- clean Sc2O3(111), bixbyite (D5_3) structure, reaction Sc* + Ga(CH3)3(g) → [1 Ga in Sc's place]* + Sc(CH3)3(g) at a top Sc atom (originally bonded to 5 O), cell area 1.67 nm²: rev-vdW-DF2//r²SCAN+rVV10 (remark: not checked against measurements) ΔE of the conversion reaction 5.26 eV
- bare hexagonal La2O3(0001), reaction La* + TiF4(g) → [1 Ti in La's place, with 1 F adsorbed]* + LaF3(g) at a top La atom (originally bonded to 6 O), 1.20 nm² cell: HSE06-D3(BJ)//r²SCAN+rVV10 (remark: not checked against measurements) ΔE of the conversion reaction 0.30 eV
- clean (-111) facet of m-ZrO2, reaction Zr* + 2 Al(C2H5)3(g) → [2 Al in Zr's place, with 2 C2H5 adsorbed]* + Zr(C2H5)4(g) at a top Zr atom (originally bonded to 6 O), cell area 1.33 nm²: HSE06-D3(BJ)//r²SCAN+rVV10 (remark: not checked against measurements; a state may be metastable) ΔE of the conversion reaction -0.85 eV
- clean (110) facet of rutile-structured SnO2, reaction Sn* + 2 GaCl3(g) → [2 Ga in Sn's place, with 2 Cl adsorbed]* + SnCl4(g) at a top Sn atom (originally bonded to 5 O), cell area 1.29 nm²: ωB97M-V//r²SCAN+rVV10 (remark: not checked against measurements; sensitive to the slab's thickness; the new atom lies far from the old one's site) ΔE of the conversion reaction -2.76 eV